clean Si0.75Ge0.25(001)-2×1, band of the Si-H stretch of SiH bonded to Ge and two Si (one mode per cell) at the reacting site after the step Si2H6(g) → Si2H5* + H* (at the two atoms of one dimer (bare Si and bare Si)), 2.4 nm² cell by PBEsol (remark: not checked against measurements; the product may have lower forms) => I_IR per cell (E ⊥ surface) 8.4 km/mol
gaseous [CuCl]2, name: copper monochloride dimer by PBE0-D3(BJ)//ωB97X-D3(BJ) (remark: not checked against measurements) => AIE 8.67 eV, vertical first electron affinity 0.83 eV, adiabatic electron affinity (rearranged anion) 1.75 eV, E(neutral) − E(anion) at the rearranged anion geometry 2.37 eV
gaseous WSF3, name: trifluorosulfidotungsten by binary-encounter-Bethe (BEB) theory on Hartree-Fock orbitals with an ωB97M-V threshold (remark: not checked against measurements; Hartree-Fock's electronic state may differ from DFT's) => total electron impact ionisation cross-section at 70 eV 9.30 Å², total electron impact ionisation cross-section at 100 eV 9.53 Å², total electron impact ionisation cross-section at 200 eV 8.22 Å², total electron impact ionisation cross-section at 500 eV 5.20 Å², total electron impact ionisation cross-section at 1000 eV 3.26 Å²
non-crystalline In–Ga–Zn oxide with [In]:[Ga]:[Zn] = 2:3:1, Ga atom (neighbours O at 1.84, 1.87 and 1.94 Å; H at 1.61 Å; nearest metal Ga at 2.96 Å; 1.61 Å from the defect) at an O vacancy holding one H (charge +1; as H on metal; the missing O was bonded to 1 In and 2 Ga; nearest metals Ga at 1.7 Å, In at 2.0 Å, Ga at 2.8 Å, Ga at 2.9 Å and Ga at 3.3 Å) by r²SCAN (remark: such values missed their lab check; a learned potential made the glass; the sign means little, as η is near 1) => ⁷¹Ga quadrupolar coupling constant C_Q -14.6 MHz, asymmetry η_Q of the quadrupole coupling tensor 0.98
one Bi atom on suspended graphene with a H-saturated double vacancy, each of its 4 edge atoms bearing one H, where it lands by r²SCAN+rVV10 => Bader charge of Bi 0.34 e, m_Hirshfeld(Bi) 1.07 μB, total spin moment of the cell 1 μB, shortest Bi–C distance d_min 2.42 Å
amorphous InGaZnO4, Ga atom (neighbours O at 1.79, 1.85 and 1.86 Å; H at 1.61 Å; nearest metal Zn at 2.97 Å; 1.61 Å from the defect) at an O vacancy holding one H (charge +1; as H on metal; the missing O was bonded to 2 Ga and 1 Zn; nearest metals Ga at 1.8 Å, Zn at 2.0 Å, Ga at 2.8 Å, In at 2.9 Å and In at 3.4 Å) by r²SCAN (remark: not checked against measurements; a learned potential made the glass; includes a lasting rearrangement of the glass; without the cell's charged background, about 0.2 eV higher per unit of positive charge; with the core hole its sign may differ) => initial-state Ga 1s core-level binding energy shift relative to the Ga average in the defect-free film 0.03 eV, initial-state Ga 1s core-level shift (CLS) from the same atom's binding energy in the pristine structure 0.39 eV
MgO(100) (clean surface), C atom (bonded to 3 H and N; one of 2 alike) of intact adsorbed SiMe3(NMe2), coverage 0.71 per nm² by r²SCAN ΔSCF on r²SCAN+rVV10 geometries (remark: not checked against measurements) => C 1s BE shift referenced to C attached to 3 H and one N in TMSDMA vapor -0.56 eV, initial-state C 1s binding-energy shift vs. C bound to 3 H and N in gas-phase (dimethylamino)trimethylsilane (DMATMS) 0.52 eV, final-state (relaxation) part of the C 1s binding-energy shift vs C bound to 3 H and one N in gaseous (dimethylamino)trimethylsilane -1.08 eV
LuH2 + H channel of gas-phase LuH3 dissociation by B2GP-PLYP-D3(BJ)//ωB97X-D3(BJ) (remark: not checked against measurements) => dissociation energy at 0 K 2.95 eV